Calculated properties

* Nb16CuPt (Cmmm): PET-OMat-S (machine-learned potential) bulk modulus B0 174 GPa
* Pb2Cd2S3Te (P1), neutral missing S atom (site 2 of 3), 32-atom cell, from the pure elements: hybrid DFT (HSE06) (remark: doubtful: it includes the strain energy of another functional's geometry) formation energy 2.12 eV
* L12 FePd3 (Pm-3m), substitutional Zr on the Fe site, 1 in 8: DFT (r2SCAN) electronic DOS in a window of about ±0.4 eV centered on the Fermi energy 0.688 states/eV per atom, DOS spin polarization near EF -34.60 %, largest atomic spin magnetic moment 3.635 μB
* LaNiSi2, (11-20) film, about 8 Å thick (on the ordered crystal's own axes), with Y for the outermost La: DFT (r2SCAN) electronic DOS in a window of about ±0.2 eV centered on the Fermi energy 0.406 states/eV per atom
* Ag2CdSnS2Se2 (C2), neutral S antisite on the Sn site, 32-atom cell: DFT (PBEsol) theoretical widest DOS gap near the Fermi level EF 0.200 eV, theoretical occupied-unoccupied gap 0.200 eV
* SrMgAgAl2 (Imm2): DFT (r2SCAN) ΔEf -0.25 eV atom⁻¹
* Cs2RbI3Br6 (C2/m): DFT (r2SCAN) (remark: doubtful) harmonic mean of the directional hole effective masses 1.416 m_0
* BeHfSi (P63/mmc), (11-20) face, 5.5 Å film: DFT (r2SCAN) average nearest-neighbor distance 2.340 angstrom, extent of the slab's atomic coordinates along the surface normal 3.933 angstrom, minimum interatomic distance 2.143 angstrom